DFT results

Formula & System & Functional & Remark & Initial-state part of the O 1s shift (relative to the substrate's own line) [eV] \\
\hline
hydroxyl-covered hexagonal La2O3(0001) bearing 10.0 OH groups per square nanometer & surface O atom (bonded to 5 La; 3.4 Å below the adsorbate-free surface's top heavy atom) beside the adsorbed product of the step O-H* + O-AlMe2* → (O)2AlMe* + CH4 (earlier: AlMe3 monomer binds at O-H and loses Me as CH4), coverage 0.83 per nm² & r2SCAN ΔSCF on r2SCAN+rVV10 geometries & its lab check passed, but had no case like this; one of several forms of this termination; the surface is metastable, as it has a lower form; the substrate's O line converged slowly; the product may have lower forms & -0.29 \\